r²SCANh gives ScBiTe3 (space group R3m) a calculated Eg (direct) of 1.67 eV, a density of 6.38 g/cc and an energy above the lowest-energy combination of other phases of 25 meV atom⁻¹.
hybrid DFT (HSE06) gives AgSbTeO6 (space group Imma) a calculated Eg (direct) of 1.78 eV and a calculated band gap with SOC of 1.65 eV.
hybrid DFT (HSE06) predicts that SnTi2CaO6 (space group Amm2) has a calculated Eg (direct) of 2.87 eV and a calculated band gap with SOC of 2.87 eV.
r²SCAN+U predicts that ferberite (FeWO4) (space group P2/c) has a calculated Eg (direct) of 1.85 eV and a calculated band gap with SOC of 1.79 eV.